DFT results

DFT-r2SCAN run on Ta2N (P-31m), interstitial Br atom (Br(i)), most stable site, Br next to 6 Ta and 3 N, host Ta/N displaced off the lattice sites, Br taken from HBr with release of H2 (remark: not checked against measurements; the lowest interstitial has a host atom off its site, which may take a high barrier to reach; in the undisturbed crystal it would dissolve less, bind to vacancies more strongly and perhaps move faster; the small cell strains the interstitial, raising its energy) finished: solution energy (without zero-point energy) = 8.15 eV, solution energy (with zero-point energy) = 8.16 eV
PBEsol on r²SCAN geometries run on NiSi2 (Fm-3m), Ta on Si's site, rich limits set by the pure elements or spontaneous vacancies, ignoring other compounds (remark: not checked against measurements) finished: solution energy (Ni-rich, Ta from bulk Ta) = 0.30 eV, solution energy (Si-rich, Ta from bulk Ta) = 0.98 eV
DFT-r2SCAN run on RuSi (Pm-3m), Ga on Si's site, rich limits set by the pure elements or spontaneous vacancies, ignoring other compounds (remark: not checked against measurements; may not be converged with the cell's size) finished: solution energy (Ru-rich, Ga from bulk Ga) = -0.17 eV, solution energy (Si-rich, Ga from bulk Ga) = 0.10 eV
DFT-r2SCAN run on TaN (P-62m), interstitial P, most stable site, P takes a site of N and pushes that atom out, P next to 5 N and 5 Ta, host N displaced off the lattice sites, P taken from P2 gas (remark: not checked against measurements; the small cell strains the interstitial, raising its energy) finished: solution energy (without zero-point energy) = 3.85 eV, solution energy (with zero-point energy) = 3.92 eV
DFT-r2SCAN run on Ru2Al3 (I4/mmm), Nb-for-Al substitution (Nb(Al)), most favorable crystallographically distinct site, rich conditions limited only by the pure elements or spontaneous vacancies, no other intermetallics or compounds included (remark: not checked against measurements) finished: solution energy (Ru-rich, Nb from bulk Nb) = -1.17 eV, solution energy (Al-rich, Nb from bulk Nb) = 0.10 eV
PBEsol on r²SCAN geometries run on MoSi2 (I4/mmm), interstitial Fe atom (Fe(i)) (remark: not checked against measurements; may not be converged with the cell's size) finished: solution energy (against bulk Fe) = 3.36 eV
DFT-r2SCAN run on NiSi (Pnma), Sb-for-Ni substitution (Sb(Ni)) (remark: not checked against measurements) finished: solution energy (against bulk Sb and bulk Ni) = 5.19 eV
PBE0-D3(BJ) on r²SCAN+rVV10 geometries run on amorphous Si36O75H6 cell representing SiO2 with one OH per six silicon atoms, one NO molecule, energetically preferred site in one glass model, centered 3.14 Å from the nearest atom of the unperturbed network, closest approach N–O at 2.90 Å (remark: not checked against measurements; the glass is a bond-switching model; the search can miss sites where the gas takes an electron or reacts) finished: solution energy (from the free gas, negative if bound) = -0.29 eV
DFT-r2SCAN run on interstitial Co atom in normal-density a-SiO2 generated by bond switching, total charge +2, EF halfway between the band edges, sample mean over cells with the metal at each cell's lowest-energy site (remark: not checked against measurements; the glass is a bond-switching model) finished: solution energy (against bulk Co) = 3.90 eV, solution energy (against a free Co atom) = -0.73 eV
r²SCAN on r²SCAN+rVV10 geometries run on organosilicate glass (SiCOH) with one methyl group to each Si (modelled as Si22C22O33H66), one NO molecule, at one cell's lowest site, centred 2.36 Å from the nearest atom of the undisturbed glass, closest contact O to H 2.67 Å (remark: not checked against measurements; the glass is a bond-switching model; the search can miss sites where the gas takes an electron or reacts) finished: solution energy (from the free gas, negative if bound) = -0.10 eV
DFT-r2SCAN run on Nb2N (P-31m), Hf on Nb's site, rich limits set by the pure elements or spontaneous vacancies, ignoring other compounds (remark: not checked against measurements) finished: solution energy (Nb-rich, Hf from bulk Hf) = -0.64 eV, solution energy (N-rich, Hf from bulk Hf) = -2.22 eV
DFT-r2SCAN run on ZrSi2 (Cmcm), interstitial Ar atom (Ar(i)), Ar replaces Si and the displaced Si goes off-lattice (lowest-energy site), 2 Zr/7 Si neighbours, vs. Ar gas (remark: not checked against measurements) finished: solution energy (without zero-point energy) = 8.16 eV, solution energy (with zero-point energy) = 8.21 eV
DFT-r2SCAN run on IrSi (Pnma), Be-for-Ir substitution (Be(Ir)) (remark: not checked against measurements) finished: solution energy (against bulk Be and bulk Ir) = 1.09 eV
DFT-r2SCAN run on ZrN (Fm-3m), interstitial Ga (remark: not checked against measurements; it pushes an atom of N off its site) finished: solution energy (against bulk Ga) = 8.06 eV
r²SCAN+rVV10 on r²SCAN geometries run on zinc interstitial in amorphous ZrSiO4, total charge +2, EF halfway between the band edges, sample mean over cells with the metal at each cell's lowest-energy site (remark: not checked against measurements; a learned potential made the glass) finished: solution energy (against bulk Zn) = -0.93 eV, solution energy (against a free Zn atom) = -2.61 eV
RPBE on r²SCAN geometries run on Ta2AlC (P6_3/mmc), Si-for-Al substitution (Si(Al)) (remark: not checked against measurements) finished: solution energy (against bulk Si and bulk Al) = 0.27 eV
PBEsol on r²SCAN geometries run on NbSi2 (P6_222), Mo-for-Nb substitution (Mo(Nb)), chemical-potential range limited by precipitation of the pure elements or by vacancies forming spontaneously, without other compounds as competing phases (remark: not checked against measurements) finished: solution energy (Nb-rich, Mo from bulk Mo) = 0.36 eV, solution energy (Si-rich, Mo from bulk Mo) = -1.62 eV
r²SCAN+rVV10 on rescaled r²SCAN geometries run on OsAl (Pm-3m), interstitial P, most stable site, P next to 2 Al and 4 Os, P taken from PH3 with release of H2 (remark: not checked against measurements) finished: solution energy (without zero-point energy) = 3.57 eV, solution energy (with zero-point energy from r2SCAN) = 3.43 eV
PBEsol on r²SCAN geometries run on Ni2Al3 (P-3m1), Zn on Al's site, the lowest of the inequivalent sites, rich limits set by the pure elements or spontaneous vacancies, ignoring other compounds (remark: not checked against measurements) finished: solution energy (Ni-rich, Zn from bulk Zn) = -0.26 eV, solution energy (Al-rich, Zn from bulk Zn) = 0.78 eV
DFT-r2SCAN run on NbB2 (P6/mmm), Ge on B's site (remark: not checked against measurements; the ideal crystal is unstable in this method) finished: solution energy (against bulk Ge and bulk B) = 4.65 eV
PBEsol on rescaled r²SCAN geometries run on TiC (Fm-3m), nitrogen trapped by the carbon vacancy, N neighboring 6 Ti, incl. C vacancy formation, μ_N from NH3 with H2 as product, μ_C from pure C (remark: not checked against measurements) finished: solution energy (without zero-point energy) = -1.12 eV, solution energy (with zero-point energy from r2SCAN) = -1.53 eV
PBEsol on r²SCAN geometries run on Al3Sc (Pm-3m), Sb-for-Sc substitution (Sb(Sc)), chemical-potential range limited by precipitation of the pure elements or by vacancies forming spontaneously, without other compounds as competing phases (remark: not checked against measurements) finished: solution energy (Al-rich, Sb from bulk Sb) = 2.12 eV, solution energy (Sc-rich, Sb from bulk Sb) = 4.01 eV
r²SCAN+rVV10 on rescaled r²SCAN geometries run on PtAl2 (Fm-3m), interstitial Br, most stable site, Br takes a site of Pt and pushes that atom out, Br next to 8 Al and 1 Pt, host Pt displaced off the lattice sites, Br taken from HBr with release of H2 (remark: not checked against measurements; the lowest interstitial has a host atom off its site, which may take a high barrier to reach; in the undisturbed crystal it would dissolve less, bind to vacancies much more strongly and perhaps move faster) finished: solution energy (without zero-point energy) = 1.45 eV, solution energy (with zero-point energy from r2SCAN) = 1.44 eV
DD-PBE0 on r²SCAN geometries run on interstitial Ni atom in normal-density a-SiO2 generated by bond switching, total charge -1, EF halfway between the band edges, sample mean over cells with the metal at each cell's lowest-energy site (remark: not checked against measurements; the glass is a bond-switching model) finished: solution energy (against a free Ni atom) = 2.15 eV
PBEsol on r²SCAN geometries run on HfC (Fm-3m), Cd on Hf's site (remark: not checked against measurements) finished: solution energy (against bulk Cd and bulk Hf) = 7.31 eV
HSE06 on r²SCAN geometries run on single Be impurity in porous organosilicate glass (SiCOH) with methyl groups numbering two-thirds of the Si atoms, total charge +1, EF halfway between the band edges, sample mean over cells with the metal at each cell's lowest-energy site (remark: not checked against measurements; the glass is a bond-switching model) finished: solution energy (against a free Be atom) = -2.00 eV
PBEsol on r²SCAN geometries run on iridium interstitial in amorphous Zn2SiO4, total charge -1, EF halfway between the band edges, sample mean over cells with the metal at each cell's lowest-energy site (remark: not checked against measurements; a learned potential made the glass) finished: solution energy (against bulk Ir) = 4.24 eV, solution energy (against a free Ir atom) = -4.14 eV
PBEsol on r²SCAN geometries run on boron interstitial in amorphous W36Si14N50, relaxed from the largest voids, site-averaged (remark: not checked against measurements; a learned potential made the glass; the glass settled further at some sites) finished: solution energy (against bulk B) = -0.70 eV
PBEsol on r²SCAN geometries run on Pd2Si (P-62m), La on Si's site, the lowest of the inequivalent sites, rich limits set by the pure elements or spontaneous vacancies, ignoring other compounds (remark: not checked against measurements) finished: solution energy (Pd-rich, La from bulk La) = -1.01 eV, solution energy (Si-rich, La from bulk La) = 1.28 eV
RPBE on r²SCAN geometries run on Ta2C (P-3m1), Ga-for-C substitution (Ga(C)) (remark: not checked against measurements) finished: solution energy (against bulk Ga and diamond) = 5.66 eV
DFT-r2SCAN run on Ti2N (P4_2/mnm), Sc-for-Ti substitution (Sc(Ti)), chemical-potential range limited by precipitation of the pure elements or by vacancies forming spontaneously, without other compounds as competing phases (remark: not checked against measurements) finished: solution energy (Ti-rich, Sc from bulk Sc) = 0.45 eV, solution energy (N-rich, Sc from bulk Sc) = -1.75 eV
RPBE on r²SCAN geometries run on HfN (Fm-3m), interstitial Rh atom (Rh(i)) (remark: not checked against measurements; it pushes an atom of N off its site) finished: solution energy (against bulk Rh) = 7.73 eV